When gaseous C3F8 (name: octafluoropropane) is calculated with binary-encounter-Bethe (BEB) theory on Hartree-Fock orbitals with an ωB97M-V threshold (remark: not checked against measurements; its ionization threshold is unsure), the σ_ion (total, electron impact, 200 eV) is 10.4 Å², the σ_ion (total, electron impact, 500 eV) is 7.19 Å² and the σ_ion (total, electron impact, 1000 eV) is 4.66 Å².

We ran binary-encounter-Bethe (BEB) theory on Hartree-Fock orbitals with an ωB97M-V threshold on gaseous BHFCl (name: chlorofluoroborane) (remark: not checked against measurements) and found that its σ_ion (total, electron impact, 200 eV) is 4.68 Å², its σ_ion (total, electron impact, 500 eV) is 2.84 Å² and its σ_ion (total, electron impact, 1000 eV) is 1.75 Å².

When gaseous GeF4(NH3) (name: amminetetrafluorogermanium) is calculated with binary-encounter-Bethe (BEB) theory on Hartree-Fock orbitals with an ωB97M-V threshold (remark: not checked against measurements), the σ_ion (total, electron impact, 200 eV) is 7.90 Å², the σ_ion (total, electron impact, 500 eV) is 5.19 Å² and the σ_ion (total, electron impact, 1000 eV) is 3.30 Å².

When gaseous GeF(OH)3 (name: fluorotrihydroxygermane) is calculated with binary-encounter-Bethe (BEB) theory on Hartree-Fock orbitals with an ωB97M-V threshold (remark: not checked against measurements), the σ_ion (total, electron impact, 200 eV) is 7.32 Å², the σ_ion (total, electron impact, 500 eV) is 4.67 Å² and the σ_ion (total, electron impact, 1000 eV) is 2.92 Å².

When gaseous ClF3 (name: chlorine trifluoride) is calculated with binary-encounter-Bethe (BEB) theory on Hartree-Fock orbitals with an ωB97M-V threshold (remark: not checked against measurements), the σ_ion (total, electron impact, 200 eV) is 5.17 Å², the σ_ion (total, electron impact, 500 eV) is 3.43 Å² and the σ_ion (total, electron impact, 1000 eV) is 2.19 Å².

We ran binary-encounter-Bethe (BEB) theory on Hartree-Fock orbitals with an ωB97M-V threshold on gaseous WF4Cl2 (name: dichlorotetrafluorotungsten) (remark: not checked against measurements; Hartree-Fock's electronic state may differ from DFT's) and found that its σ_ion (total, electron impact, 200 eV) is 10.7 Å², its σ_ion (total, electron impact, 500 eV) is 6.83 Å² and its σ_ion (total, electron impact, 1000 eV) is 4.28 Å².

When gaseous BH3(CO) (name: carbonyltrihydridoboron) is calculated with binary-encounter-Bethe (BEB) theory on Hartree-Fock orbitals with an ωB97M-V threshold (remark: not checked against measurements), the σ_ion (total, electron impact, 200 eV) is 4.46 Å², the σ_ion (total, electron impact, 500 eV) is 2.66 Å² and the σ_ion (total, electron impact, 1000 eV) is 1.63 Å².

When gaseous TiF(OH)3 (name: fluorotrihydroxotitanium) is calculated with binary-encounter-Bethe (BEB) theory on Hartree-Fock orbitals with an ωB97M-V threshold (remark: not checked against measurements; Hartree-Fock's electronic state may differ from DFT's), the σ_ion (total, electron impact, 200 eV) is 7.95 Å², the σ_ion (total, electron impact, 500 eV) is 5.13 Å² and the σ_ion (total, electron impact, 1000 eV) is 3.23 Å².

We ran binary-encounter-Bethe (BEB) theory on Hartree-Fock orbitals with an ωB97M-V threshold on gaseous MnF3 (name: manganese trifluoride) (remark: not checked against measurements; its ionization threshold is unsure; Hartree-Fock's electronic state may differ from DFT's) and found that its σ_ion (total, electron impact, 200 eV) is 5.29 Å², its σ_ion (total, electron impact, 500 eV) is 3.67 Å² and its σ_ion (total, electron impact, 1000 eV) is 2.39 Å².

We ran binary-encounter-Bethe (BEB) theory on Hartree-Fock orbitals with an ωB97M-V threshold on gaseous TiF3(OH) (name: trifluoro(hydroxo)titanium) (remark: not checked against measurements; Hartree-Fock's electronic state may differ from DFT's) and found that its σ_ion (total, electron impact, 200 eV) is 6.58 Å², its σ_ion (total, electron impact, 500 eV) is 4.41 Å² and its σ_ion (total, electron impact, 1000 eV) is 2.83 Å².

We ran binary-encounter-Bethe (BEB) theory on Hartree-Fock orbitals with an ωB97M-V threshold on gaseous VOF3 (name: trifluorooxovanadium) (remark: not checked against measurements; Hartree-Fock's electronic state may differ from DFT's) and found that its σ_ion (total, electron impact, 200 eV) is 6.22 Å², its σ_ion (total, electron impact, 500 eV) is 4.22 Å² and its σ_ion (total, electron impact, 1000 eV) is 2.72 Å².

When gaseous AlOCl2 (name: dichlorooxoaluminium) is calculated with binary-encounter-Bethe (BEB) theory on Hartree-Fock orbitals with an ωB97M-V threshold (remark: not checked against measurements), the σ_ion (total, electron impact, 200 eV) is 7.22 Å², the σ_ion (total, electron impact, 500 eV) is 4.23 Å² and the σ_ion (total, electron impact, 1000 eV) is 2.56 Å².

We ran binary-encounter-Bethe (BEB) theory on Hartree-Fock orbitals with an ωB97M-V threshold on gaseous GeO2 (name: germanium dioxide) (remark: not checked against measurements) and found that its σ_ion (total, electron impact, 200 eV) is 4.66 Å², its σ_ion (total, electron impact, 500 eV) is 2.86 Å² and its σ_ion (total, electron impact, 1000 eV) is 1.76 Å².

When gaseous C2H5F (name: fluoroethane) is calculated with binary-encounter-Bethe (BEB) theory on Hartree-Fock orbitals with an ωB97M-V threshold (remark: not checked against measurements; its ionization threshold is unsure), the σ_ion (total, electron impact, 200 eV) is 5.17 Å², the σ_ion (total, electron impact, 500 eV) is 3.19 Å² and the σ_ion (total, electron impact, 1000 eV) is 1.97 Å².

We ran binary-encounter-Bethe (BEB) theory on Hartree-Fock orbitals with an ωB97M-V threshold on gaseous TeOF3 (name: trifluorooxotellurium) (remark: not checked against measurements) and found that its σ_ion (total, electron impact, 200 eV) is 6.52 Å², its σ_ion (total, electron impact, 500 eV) is 4.28 Å² and its σ_ion (total, electron impact, 1000 eV) is 2.72 Å².

When gaseous NiF3 (name: nickel trifluoride) is calculated with binary-encounter-Bethe (BEB) theory on Hartree-Fock orbitals with an ωB97M-V threshold (remark: not checked against measurements; its ionization threshold is unsure; Hartree-Fock's electronic state may differ from DFT's), the σ_ion (total, electron impact, 200 eV) is 5.12 Å², the σ_ion (total, electron impact, 500 eV) is 3.60 Å² and the σ_ion (total, electron impact, 1000 eV) is 2.37 Å².

When gaseous CrO2F2 (name: difluorodioxochromium) is calculated with binary-encounter-Bethe (BEB) theory on Hartree-Fock orbitals with an ωB97M-V threshold (remark: not checked against measurements; its ionization threshold is unsure; Hartree-Fock's electronic state may differ from DFT's), the σ_ion (total, electron impact, 200 eV) is 6.31 Å², the σ_ion (total, electron impact, 500 eV) is 4.26 Å² and the σ_ion (total, electron impact, 1000 eV) is 2.74 Å².

We ran binary-encounter-Bethe (BEB) theory on Hartree-Fock orbitals with an ωB97M-V threshold on gaseous PO2F (name: fluorodioxophosphorus) (remark: not checked against measurements) and found that its σ_ion (total, electron impact, 200 eV) is 5.09 Å², its σ_ion (total, electron impact, 500 eV) is 3.27 Å² and its σ_ion (total, electron impact, 1000 eV) is 2.06 Å².

We ran binary-encounter-Bethe (BEB) theory on Hartree-Fock orbitals with an ωB97M-V threshold on gaseous AuF2 (name: gold difluoride) (remark: not checked against measurements; its ionization threshold is unsure; Hartree-Fock's electronic state may differ from DFT's) and found that its σ_ion (total, electron impact, 200 eV) is 6.04 Å², its σ_ion (total, electron impact, 500 eV) is 3.98 Å² and its σ_ion (total, electron impact, 1000 eV) is 2.53 Å².

We ran binary-encounter-Bethe (BEB) theory on Hartree-Fock orbitals with an ωB97M-V threshold on gaseous CuHF (name: fluorohydridocopper) (remark: not checked against measurements; Hartree-Fock's electronic state may differ from DFT's) and found that its σ_ion (total, electron impact, 200 eV) is 3.84 Å², its σ_ion (total, electron impact, 500 eV) is 2.67 Å² and its σ_ion (total, electron impact, 1000 eV) is 1.77 Å².

We ran binary-encounter-Bethe (BEB) theory on Hartree-Fock orbitals with an ωB97M-V threshold on gaseous FeF3 (name: iron trifluoride) (remark: not checked against measurements; Hartree-Fock's electronic state may differ from DFT's) and found that its σ_ion (total, electron impact, 200 eV) is 5.37 Å², its σ_ion (total, electron impact, 500 eV) is 3.72 Å² and its σ_ion (total, electron impact, 1000 eV) is 2.42 Å².

When gaseous RhF6 (name: rhodium hexafluoride) is calculated with binary-encounter-Bethe (BEB) theory on Hartree-Fock orbitals with an ωB97M-V threshold (remark: not checked against measurements; its ionization threshold is unsure; Hartree-Fock's electronic state may differ from DFT's), the σ_ion (total, electron impact, 200 eV) is 8.58 Å², the σ_ion (total, electron impact, 500 eV) is 5.91 Å² and the σ_ion (total, electron impact, 1000 eV) is 3.83 Å².

We ran binary-encounter-Bethe (BEB) theory on Hartree-Fock orbitals with an ωB97M-V threshold on gaseous ZrF3Cl (name: chlorotrifluorozirconium) (remark: not checked against measurements; Hartree-Fock's electronic state may differ from DFT's) and found that its σ_ion (total, electron impact, 200 eV) is 7.75 Å², its σ_ion (total, electron impact, 500 eV) is 4.96 Å² and its σ_ion (total, electron impact, 1000 eV) is 3.12 Å².

When gaseous ScF3 (name: scandium trifluoride) is calculated with binary-encounter-Bethe (BEB) theory on Hartree-Fock orbitals with an ωB97M-V threshold (remark: not checked against measurements; Hartree-Fock's electronic state may differ from DFT's), the σ_ion (total, electron impact, 200 eV) is 5.37 Å², the σ_ion (total, electron impact, 500 eV) is 3.62 Å² and the σ_ion (total, electron impact, 1000 eV) is 2.32 Å².